Formula & Case & Theory & Remark & Zinc-67 quadrupolar coupling C_Q [MHz] & Asymmetry η$_Q$ of the quadrupole coupling tensor \\
\hline
amorphous InGaZnO$_4$ generated with a cooling rate of 270 K/ps & Zn atom (neighbours O at 1.88, 1.88 and 2.00 Å; nearest metal Ga at 3.11 Å; 2.64 Å from the defect) at interstitial H (charge +1; as a hydroxyl; nearest metals Zn at 2.6 Å, In at 2.6 Å, In at 2.7 Å, Ga at 3.4 Å and Ga at 3.4 Å) & LAK on r²SCAN geometries & such values missed their lab check; a learned potential made the glass & 44.9 & 0.69 \\
a-In-Zn-O (cation ratio In:Zn = 1:3) & Zn atom (bonded to 5 O; to 4 O without the defect; 3.70 Å from the defect) at interstitial H (charge -1; as H on metal; nearest metals Zn at 1.6 Å, Zn at 1.9 Å, In at 2.7 Å, Zn at 2.9 Å and Zn at 2.9 Å) & r2SCAN & such values missed their lab check; a learned potential made the glass; usually not the lowest form at this charge; includes a lasting rearrangement of the glass & -23.3 & 0.41 \\